DFT results

a-Al2O3 with an OH site density of 7.2 sites/nm², reaction [C4H12NSi]* + Mo(CO)6 → [C4H12NSi]Mo(CO)5* + CO at a full inhibitor layer of bis(dimethylamino)dimethylsilane (bound by SiMe2(NMe2)2 + H* → SiC4H12N* + C2H7N; 1.8 per nm²), less one molecule per cell,, 1.11 nm² cell / ωB97M-V//r2SCAN+rVV10 (remark: not checked against measurements; one patch of a glass that a learned potential made; the slab has a lower form) / transition-state energy referenced to the reactants at infinite separation 0.75 eV / Ea from the adsorbed state 1.59 eV / reaction energy with the products still adsorbed, referenced to the separated reactants -0.03 eV / ΔE_rxn (separated reactants → separated products) 0.05 eV
amorphous Si3N4 with surface densities of 4.3 NH2 and 4.3 NH per nm², reaction [CHO2]* + MoO2Cl2 → Cl* + [CHO2]MoO2Cl at a full inhibitor layer of HCOOH (bound by HCOOH + NH2* → CHO2* + NH3; 4.3 per nm²), 1.16 nm² cell / optB88-vdW//r2SCAN+rVV10 (remark: not checked against measurements; from a constrained structure, not a true saddle; its edge-sharing tetrahedra may be unusually reactive; one patch of a glass that a learned potential made; the slab has a lower form) / transition-state energy referenced to the reactants at infinite separation -0.46 eV / Ea from the adsorbed state 0.49 eV